DFT results

crystal, space group, case, theory, remark, result
AsSb₅, #8, -, r2SCAN+D3(BJ), -, density of states within about 0.2 eV of the Fermi level 0.050 states/eV per atom
Sr4TiCoO8, Cmmm, at 12 GPa, SOGGA11, -, density of states within about 0.4 eV of the Fermi level 0.332 states/eV per atom; spin polarisation near the Fermi level -65.37 %; largest spin moment on one atom 0.699 μB
Au₃Ni₄In₂, #12, (001)-plane biaxial strain: -1%, vdW-DF3-opt1, -, density of states within about 0.2 eV of the Fermi level 0.473 states/eV per atom
TiSn₃TeS₇, #6, keeping the ZrSn₃TeS₇ lattice, rev-vdW-DF2, -, density of states within about 0.4 eV of the Fermi level 0.193 states/eV per atom
InGa₃As₃Bi, #160, -, WC, -, computed band gap 0.00 eV
orthorhombic-I HfO2, Pbca, "+2% uniaxial strain along [100], other dimensions held", r²SCAN, doubtful, energy relative to the unstrained cell 5.340 meV/atom
TiTa₂Mo, #225, -, PET-OMat-S (machine-learned potential), -, bulk modulus 176 GPa
CCl2F3I, Cmce, -2.4% uniaxial strain along [001], SOGGA11-X, -, computed band gap 5.44 eV